Calculated properties

Formula, Space group, Method, Result
MgIn4Bi2, Cmmm, r²SCAN+rVV10, electric field gradient V_zz at Mg 1.33 ×10²¹ V/m²; electric field gradient asymmetry η at the magnesium nucleus 0.19; Mg quadrupolar coupling magnitude 6.42 MHz; Mg NQR frequency ν_NQR (highest line) 1.91 MHz; electric field gradient V_zz at Bi 42.4 ×10²¹ V/m²; electric field gradient asymmetry η at the bismuth nucleus 0.14
BaAl2Te4, Cccm, r²SCAN+rVV10, electric field gradient V_zz at Ba 4.25 ×10²¹ V/m²; electric field gradient asymmetry η at the barium nucleus 0.30; Ba quadrupolar coupling magnitude 24.2 MHz; Ba NQR frequency ν_NQR (highest line) 12.3 MHz; electric field gradient V_zz at Al -0.32 ×10²¹ V/m²; electric field gradient asymmetry η at the aluminum nucleus 0.32